Computed values

When the gas-phase dissociation MgCp(NHtBu)⁺ → MgCp⁺ + NHtBu is calculated with ωB97M-V//ωB97X-D3(BJ) (remark: not checked against measurements), the dissociation energy at 0 K is 2.65 eV.
When the gas-phase dissociation Sc(vinyl)3⁻ (rearranged) → Sc(vinyl)2 + C2H3⁻ is calculated with ωB97M-V//ωB97X-D3(BJ) (remark: not checked against measurements), the dissociation energy at 0 K is 3.12 eV.
When the gas-phase dissociation RuH(iPr-amd)(CO)2⁻ → Ru(iPr-amd)(CO)2 + H⁻ (iPr-amd: N,N'-diisopropylacetamidinato) is calculated with ωB97M-V//ωB97X-D3(BJ) (remark: not checked against measurements), the dissociation energy at 0 K is 2.82 eV.
When the gas-phase dissociation CoCp(py)⁺ → CoCp + pyridine⁺ (py: pyridine) is calculated with ωB97M-V//ωB97X-D3(BJ) (remark: not checked against measurements), the dissociation energy at 0 K is 5.05 eV.
When the gas-phase dissociation GaCl2(iPr-amd)⁻ → GaCl2⁻ + iPr-amd (iPr-amd: N,N'-diisopropylacetamidinato) is calculated with ωB97M-V//ωB97X-D3(BJ) (remark: not checked against measurements), the dissociation energy at 0 K is 1.46 eV.
We ran ωB97M-V//ωB97X-D3(BJ) on the gas-phase dissociation TaCl4(hfac)⁺ → TaCl3(hfac)⁺ + Cl (hfac: hexafluoroacetylacetonato) (remark: not checked against measurements) and found that its dissociation energy at 0 K is 0.90 eV.
When the gas-phase dissociation Nb(iPr)F4⁺ → NbF4 + iPr⁺ is calculated with ωB97M-V//ωB97X-D3(BJ) (remark: not checked against measurements), the dissociation energy at 0 K is 0.31 eV.
When the gas-phase dissociation TaCl3(OiPr)2⁻ → TaCl3(OiPr)⁻ + OiPr is calculated with ωB97M-V//ωB97X-D3(BJ) (remark: not checked against measurements; spin-contaminated), the dissociation energy at 0 K is 4.35 eV.
We ran ωB97M-V//ωB97X-D3(BJ) on the gas-phase dissociation CoCp(CO)(SMe2)⁺ → CoCp(SMe2)⁺ + CO (remark: not checked against measurements; the double hybrid and the other functionals disagree) and found that its dissociation energy at 0 K is 1.08 eV.
When the gas-phase dissociation Ru(CO)(tBu-dad)⁺ (rearranged) → Ru(tBu-dad)⁺ + CO (tBu-dad: 1,4-di-tert-butyl-1,4-diazabutadiene) is calculated with ωB97M-V//ωB97X-D3(BJ) (remark: not checked against measurements; far from the other functionals), the dissociation energy at 0 K is 1.51 eV.
We ran ωB97M-V//ωB97X-D3(BJ) on the gas-phase dissociation SbH(NEtMe)2⁺ → Sb(NEtMe)2 + H⁺ (remark: not checked against measurements) and found that its dissociation energy at 0 K is 9.04 eV.
When the gas-phase dissociation Si(NMe2)(OMe)⁺ → Si(OMe) + NMe2⁺ (rearranged) is calculated with ωB97M-V//ωB97X-D3(BJ) (remark: not checked against measurements), the dissociation energy at 0 K is 1.64 eV.
We ran ωB97M-V//ωB97X-D3(BJ) on the gas-phase dissociation Hf(NHtBu)(OMe)3⁺ → Hf(NHtBu)(OMe)2⁺ (rearranged) + OCH3 (remark: not checked against measurements) and found that its dissociation energy at 0 K is 3.14 eV.
We ran ωB97M-V//ωB97X-D3(BJ) on the gas-phase dissociation SeCl(NHtBu)⁻ (in loosely held pieces) → SeCl⁻ + NHtBu (remark: not checked against measurements) and found that its dissociation energy at 0 K is 1.97 eV.
When the breakup of the loosely bound anionic complex ZrF4(PH3)⁻ into free F⁻ and neutral ZrF3(PH3) in vacuum is calculated with ωB97M-V//ωB97X-D3(BJ) (remark: not checked against measurements), the dissociation energy at 0 K is 3.73 eV.
When the gas-phase dissociation Te(OH)(OtBu)⁻ → Te(OtBu)⁻ + OH is calculated with ωB97M-V//ωB97X-D3(BJ) (remark: not checked against measurements), the dissociation energy at 0 K is 2.06 eV.
When the gas-phase dissociation SbH(tBu)2⁻ → SbH(tBu) + tBu⁻ is calculated with ωB97M-V//ωB97X-D3(BJ) (remark: not checked against measurements; the ion is at best metastable), the dissociation energy at 0 K is 1.74 eV.
When the gas-phase dissociation LaCl3(py)⁺ → LaCl2(py) + Cl⁺ (py: pyridine) is calculated with ωB97M-V//ωB97X-D3(BJ) (remark: not checked against measurements), the dissociation energy at 0 K is 8.64 eV.
We ran ωB97M-V//ωB97X-D3(BJ) on the gas-phase dissociation TaCl4(SMe)⁺ → TaCl4 + SMe⁺ (rearranged) (remark: not checked against measurements) and found that its dissociation energy at 0 K is 1.69 eV.
When the gas-phase dissociation SiI(NMe2)2⁺ → SiI(NMe2) + NMe2⁺ (rearranged) is calculated with ωB97M-V//ωB97X-D3(BJ) (remark: not checked against measurements), the dissociation energy at 0 K is 1.98 eV.
We ran ωB97M-V//ωB97X-D3(BJ) on the gas-phase dissociation Mg(SMe)2⁺ → Mg(SMe) + SMe⁺ (rearranged) (remark: not checked against measurements) and found that its dissociation energy at 0 K is 2.60 eV.
We ran ωB97M-V//ωB97X-D3(BJ) on the gas-phase dissociation ScCl2(OtBu)⁻ → ScCl2 + OtBu⁻ (remark: not checked against measurements; unsure, as CCSD(T) disagrees) and found that its dissociation energy at 0 K is 4.59 eV.
We ran ωB97M-V//ωB97X-D3(BJ) on the gas-phase dissociation Ru(NMe2)2⁺ → Ru(NMe2) + NMe2⁺ (rearranged) (remark: not checked against measurements) and found that its dissociation energy at 0 K is 2.14 eV.
When the gas-phase dissociation WOCl4(thf)⁺ → WOCl3(thf) + Cl⁺ (thf: tetrahydrofuran) is calculated with ωB97M-V//ωB97X-D3(BJ) (remark: not checked against measurements), the dissociation energy at 0 K is 5.84 eV.